Calculated properties

Formula & System & Functional & Remark & Activation energy of the reaction from the adsorbed state, from the local Arrhenius slope at 250 °C [eV] & Decadic logarithm of the rate coefficient in s⁻¹ for reaction out of the adsorbed state at 250 °C & log10 of the reaction probability per surface collision at 250 °C \\
\hline
hydroxylated monoclinic HfO2(-111), with 2.3 terminal OH and 2.3 bridging OH per nm² & reaction O-H* + Ru(EtCp)2 → O-Ru(EtCp)* + EtCpH (Ru(EtCp)2 = bis(ethylcyclopentadienyl)ruthenium) at a full inhibitor layer of (dimethylamino)trimethylsilane (bound by SiMe3(NMe2) + H* → SiC3H9* + C2H7N; 3.1 per nm²), less one molecule per cell,, 1.31 nm² cell, gas at 10 Pa & transition-state theory on ωB97M-V//r²SCAN+rVV10 & not checked against measurements; the reference layer relaxed to a lower form; with estimated vibrations & 2.35 & -9.5 & -21.5 \\